Relaxed structures from a DFT study of the aqueous cleavage of the Zr-O bond of ZrF3-OZr(OH)3 (a cluster model of ZrO2) by H3PO4; 3 further explicit waters

They can include metastable forms and fragments. Learned potentials proposed many of the starting structures.

An intermediate (3 F, 12 H, 11 O, 1 P and 2 Zr atoms, singlet), relaxed in B3LYP-D4 in a continuum of water:
29
pbc="F F F"
O -0.414 -1.803 2.913
Zr -0.326 -0.556 1.414
O -0.341 1.066 3.07
O 0.007 -1.871 -0.146
O 0.123 1.202 0.251
Zr 1.365 1.441 -1.526
F 2.859 1.364 -0.159
F 2.571 1.619 -3.093
F 1.03 3.386 -1.484
O -1.488 -1.346 -2.259
P -1.717 0.185 -2.592
O -2.606 0.778 -1.426
O -0.339 0.888 -2.549
O -2.415 0.328 -3.894
O 1.949 -0.344 1.713
O 1.824 -0.779 -1.657
O -2.267 -0.2 0.953
H -0.259 -2.075 3.825
H -0.509 1.989 2.821
H 0.086 -2.825 0.006
H -0.94 -1.557 -1.439
H 2.725 -1.069 -1.447
H -0.839 0.903 3.887
H 2.479 -1.153 1.795
H -3.036 -0.648 1.333
H 2.425 0.25 1.084
H 1.198 -1.323 -1.084
H -2.48 0.388 -0.494
H -0.666 1.765 0.185

The products' complex (3 F, 12 H, 11 O, 1 P and 2 Zr atoms, singlet), relaxed in B3LYP-D4 in a continuum of water:
29
pbc="F F F"
O -0.335 1.368 2.367
Zr 0.979 1.891 0.977
O -0.954 2.748 0.015
O 1.248 1.13 -0.947
O 2.431 0.674 1.8
Zr -2.098 -1.11 -0.428
F -3.413 -1.266 -1.892
F -2.628 0.669 0.328
F -3.135 -2.019 0.979
O 1.938 -1.384 -0.874
P 1.115 -2.067 0.29
O 0.922 -3.52 0.014
O -0.219 -1.283 0.405
O 1.908 -1.831 1.626
O -0.922 0.044 -1.954
O -1.433 -3.11 -1.241
O 1.776 3.674 1.193
H -1.182 0.935 2.183
H -1.681 2.086 0.063
H -0.621 -3.524 -0.842
H 1.768 -0.386 -0.945
H 1.748 1.665 -1.583
H -0.89 3.01 -0.918
H -1.357 0.601 -2.618
H 2.153 -0.836 1.763
H -0.096 0.526 -1.633
H -2.019 -3.808 -1.573
H 1.639 4.319 1.902
H 3.357 0.804 1.542

The reactants' complex (3 F, 12 H, 11 O, 1 P and 2 Zr atoms, singlet), relaxed in B3LYP-D4 in a continuum of water:
29
pbc="F F F"
O 3.838 -0.336 0.974
Zr 1.963 -0.495 0.355
O 2.306 1.316 -0.942
O -1.768 -0.866 0.274
O 0.623 0.472 1.341
Zr -1.199 0.248 2.162
F -0.847 1.159 3.882
F -2.045 1.859 1.289
F -2.914 -0.596 2.79
O -1.543 1.883 -3.708
P -1.024 1.575 -2.229
O -0.92 0.077 -2.011
O 0.236 2.366 -2.048
O -2.217 2.152 -1.345
O 1.504 -2.318 1.147
O 1.273 -1.237 -1.623
O -0.366 -1.727 2.838
H 4.184 0.255 1.659
H 3.043 1.321 -1.572
H -2.688 -1.153 0.168
H 2.068 -3.1 1.22
H -1.463 -0.519 -0.62
H 1.505 1.734 -1.406
H -2.126 2.03 -0.366
H -2.323 1.369 -3.98
H 1.062 -2.183 -1.67
H 0.432 -0.735 -1.893
H -0.96 -2.456 3.073
H 0.367 -2.096 2.241

An intermediate (3 F, 12 H, 11 O, 1 P and 2 Zr atoms, singlet), relaxed in B3LYP-D4 in a continuum of water:
29
pbc="F F F"
O 1.022 -2.595 2.813
Zr 0.287 -1.764 1.191
O 1.517 -2.597 -0.51
O -1.173 -1.353 -0.482
O 1.39 -0.217 0.901
Zr 1.67 1.218 -0.522
F 2.076 -0.301 -1.812
F 1.811 2.502 -2.121
F 3.348 1.938 0.242
O 0.412 2.593 0.596
P -0.984 2.137 0.081
O -1.708 3.352 -0.624
O -1.915 1.59 1.123
O -0.537 1.1 -1.001
O -0.115 4.361 -2.451
O -0.859 -3.772 0.92
O -1.301 -0.659 2.251
H 0.776 -3.329 3.393
H 1.176 -3.328 -1.05
H -1.047 -0.399 -0.789
H -2.123 -1.493 -0.344
H -1.145 3.777 -1.351
H -0.526 -4.582 1.34
H -1.203 -0.523 3.208
H -0.475 4.311 -3.35
H -1.236 -4.038 0.065
H 1.802 -1.878 -1.128
H -1.567 0.236 1.837
H 0.626 3.712 -2.428
